DFT results

Within r2SCAN, V4CoOs3 (space group Im-3m) (remark: doubtful) is found to have an atomic volume of 13.3 Å3/atom. MgZn₂HgSe₂Te₂ (space group Pm) was studied in PBEsol, where its atomic volume equals 27.7 Å3/atom.